Calculated properties

Sn3GeS4 (R3)
functional: r²SCANh
static εr: 22.7

HfTeO4 (Pca21)
functional: r²SCAN+D4
static εr: 23.8

LuGaB2O6 (R-3)
functional: r²SCANh
static εr: 11.0

Hf7SiO16 (F-43m)
functional: DFT (r2SCAN)
static εr: 23.4

Al3GaP2S3 (P21)
functional: r²SCANh
static εr: 8.1

Zr7Ba2O16 (R-3)
functional: DFT (r2SCAN)
static εr: 22.2

ordered ZnI2.5Cl0.5 (P21/m)
functional: r²SCANh
static εr: 6.3

Cd6K2Te7 (P42nm)
functional: r²SCAN+rVV10
static εr: 10.5

WO5Se (P21/m)
functional: r²SCAN+D4
static εr: 18.8

Cu2SrO4 (I41/a)
functional: r²SCANh
static εr: 10.2

TlCs2Ge3F9 (P1)
functional: DFT (r2SCAN)
static εr: 9.2

Al2MoAs2S2 (R3m)
functional: DFT (r2SCAN)
static εr: 11.7

HfAl10Tl8Cs2Ge9O40 (P1)
functional: hybrid DFT (HSE06)
static εr: 11.8

rock-salt calcium telluride (Fm-3m)
functional: hybrid DFT (HSE06)
static εr: 11.4

V5MnO12 (P1)
functional: r²SCAN+U, with HSE06's ε∞
static εr: 147.4

Ta2Lu3NaRb4O12 (P21212)
functional: r²SCANh
static εr: 14.1

Mg2ZnS3 (Cmc21)
functional: DFT (r2SCAN)
static εr: 7.0

MoBO3 (R-3c)
functional: r²SCAN+U, with HSE06's ε∞
static εr: 7.4

β-silver iodide
functional: DFT (r2SCAN)
static εr: 6.4
measured: static permittivity 7 (β, wurtzite)

BeMg7Si16O40 (P2)
functional: DFT (r2SCAN)
static εr: 4.2

V2TiO6 (P21)
functional: r²SCAN+U, with HSE06's ε∞
static εr: 117.4

CrAl7Be4O16 (Pm)
functional: r²SCAN+U, with HSE06's ε∞
static εr: 8.8

CuCaLiGeS4 (Pc)
functional: DFT (r2SCAN)
static εr: 9.0

RbLiMg5Zn2Te8 (Cm)
functional: HSEsol
static εr: 6.5